Computed values

Crystal & Space group & Case & Theory & Remark & Result \\
\hline
LiNiLa & No. 189 & - & r²SCAN & - & mean density of states in a window of roughly ±0.2 eV centred on EF 0.584 states/eV per atom \\
GaLaSrO₄ & No. 107 & biaxially strained by -0.75% in the (110) plane & GGA-PBEsol & doubtful & harmonic mean of the directional hole effective masses 2.203 mₑ \\